DFT results

formula & symmetry & functional & remark & result \\
\hline
BaMn2PN & Cmcm & r²SCAN & - & energy separation to the next valence band of the same spin 0.00 eV \\
antiperovskite Fe3RhN & Pm-3m & r²SCAN & - & electronic density of states at the Fermi level N(EF) 0.61 per eV per atom \\
Ti5NbRu4 & P4/mmm & r²SCAN & - & small-sphere absorption in water over the 400–700 nm range 7.7 μm²/μm³; small-sphere absorption in water over the 700–1350 nm range 3.9 μm²/μm³ \\
Mg3Si2 & C2/c, #15 & r²SCAN & - & average Mg Bader charge 1.55 e; average Si Bader charge -2.33 e \\
Mg3TeSe2 & Cc, #9 & r2SCAN+rVV10 & - & VB1–VB2 splitting 0.06 eV \\
MnNi9Ge2 & P4/mmm & r²SCAN & - & saturation magnetization 0.61 T; spin polarization at the Fermi level -48 % \\
Mg3Cu5 & Cmmm, #65 & r²SCAN & - & atomic volume 14.0 Å^3/atom \\
Bi2Te & P-3m1, #164 & r2SCAN+rVV10 & - & αs (opaque sample) 34 %; visible light transmission (VLT) through a 10 nm film 8 %; width of the energy range where the principal components of Re ε differ in sign 0.00 eV; ⟨ε2^inter⟩ (800–2500 nm) 39 \\
SrAg2ScF8 & P-1, #2 & HSE & - & maximum absolute local magnetic moment on Ag (atomic-sphere integration) 0.34 μB; maximum absolute local magnetic moment on F (atomic-sphere integration) 0.11 μB \\
Ti2NiZn & P4mm & r²SCAN & metallic, and in good metals electrons carry most of the heat & B/G 2.58; longitudinal sound velocity 5.78 km/s; speed of sound (transverse waves) 2.92 km/s; vm 3.27 km/s; characteristic Debye temperature Θ 402 K; glass limit of κ_lat 1.1 W/m·K \\
CaLa4Y3S8 & R-3m, #166 & r²SCAN & - & real part of the dielectric function at 633 nm -2.8; dielectric loss factor ε″ at 633 nm wavelength 2.1 \\
HgBiSb & I4mm, #107 & r2SCAN+rVV10 & - & electronic density of states at the Fermi level N(EF) 0.36 per eV per atom \\
HfZn2 & P63/mmc, #194 & r²SCAN & - & zz component of the Hf electric-field-gradient tensor in its principal axis system -27.3 ×10²¹ V/m²; ηQ(Hf) 0.00; unsigned quadrupole coupling constant (QCC) of Hf 2225 MHz; highest-frequency Hf NQR line 477 MHz; zz component of the Zn electric-field-gradient tensor in its principal axis system 3.67 ×10²¹ V/m²; ηQ(Zn) 0.00 \\
LaMgPd & P-62m, #189 & r²SCAN & - & electronic density of states at the Fermi level N(EF) 0.72 per eV per atom \\
Sr3Mg2Au4Ga2 & P-3m1 & r²SCAN & - & Sr 4d projected DOS at the Fermi level (states/eV per Sr atom) 0.48; Au 5d projected DOS at the Fermi level (states/eV per Au atom) 0.073; Ga 4s projected DOS at the Fermi level (states/eV per Ga atom) 0.047; Ga 4p projected DOS at the Fermi level (states/eV per Ga atom) 1.19 \\
BaSr3F8 & Pm-3m, #221 & r²SCAN & - & energy above the ground-state hull 14 meV per atom; cohesive energy of the solid 5.42 eV atom⁻¹; crystallographic density Dx 4.48 g/cm^3 \\
Ag3AuF6 & P21/c & r2SCAN+SOC & - & spin-orbit-induced spin splitting in the valence band 0.00 meV; α (VB spin splitting) 0.00 eV Å; spin-orbit-induced spin splitting in the conduction band 0.00 meV; spin-splitting coefficient αCB 0.00 eV Å \\
Y12Ni6Zn & Im-3, #204 & r²SCAN & - & saturation magnetization 0.047 T; spin polarization at the Fermi level -3 % \\
Ta5Mo2 & P-1, #2 & r²SCAN & - & plasma frequency ωp 6.33 eV; square root of the mean-square Fermi velocity 5.19 ×10⁵ m/s; λ × ρ0 7.18 ×10⁻¹⁶ Ω m²; min. plasma freq. 6.07 eV; max. plasma freq. 6.49 eV; resistivity scaling figure of merit ρλ for the best axis 6.68 ×10⁻¹⁶ Ω m² \\
Ca2Cu4GeSi3 & P-4m2, #115 & r²SCAN & - & spectral reflectance R(λ) at 450 nm 34 %; spectral reflectance R(λ) at 550 nm 53 %; spectral reflectance R(λ) at 633 nm 66 %; spectral reflectance R(λ) at 650 nm 67 % \\
trinickel boride (Ni3B) & Cmcm, #63 & r²SCAN & - & unscreened Drude plasma energy 4.54 eV; unscreened plasma energy (minimum over polarisation directions) 4.32 eV; quasi-static Q_LSPR (−ε1/ε2) at 633 nm 0.60; αs (opaque sample) 35 %; visible light transmission (VLT) through a 10 nm film 33 %; ⟨ε2^inter⟩ (800–2500 nm) 49 \\
NbMnB2 & Pnma & r²SCAN & - & total magnetic moment per atom 0.00 Bohr magnetons per atom \\
YAg3Ga & Pmmn & r²SCAN & - & wavelength at the reflectance minimum 610 nm; reflectivity at the dip wavelength 48 % \\
Ti3Pt2Au & P4/mmm, #123 & r²SCAN & - & atomic volume 15.8 Å^3/atom \\
Ba2InSnTe5 & Cmc21 & r2SCAN+rVV10 & - & ΔEf -1.13 eV atom⁻¹ \\
(H3O)SbBr6·2H2O & P21/c, #14 & r2SCAN+rVV10 & - & atomic volume 17.6 Å^3/atom \\
Co2MoAl & P4/mmm, #123 & r²SCAN & - & ΔEf -0.21 eV atom⁻¹ \\
2H-chromium disulfide & - & r2SCAN+rVV10 & - & ΔEf -0.70 eV atom⁻¹ \\
AgAsO2 & C2 & r²SCAN & - & hole band mass in a direction inclined at 5° to [100] 1.1 m_e; hole effective mass along the b axis 1.7 m_e; effective mass of holes at 5° to the ab-plane normal 7.3 m_e \\
Sc5Hf2Zr4 & C2/m, #12 & r²SCAN & - & ΔEf 0.06 eV atom⁻¹ \\
ZrCuGa2 & P4/mmm, #123 & r²SCAN & - & wavelength at the reflectance minimum 630 nm; reflectivity at the dip wavelength 45 % \\
Y5MgAl3 & P63/mcm, #193 & r²SCAN & - & real part of the dielectric function at 633 nm -1.3; dielectric loss factor ε″ at 633 nm wavelength 12 \\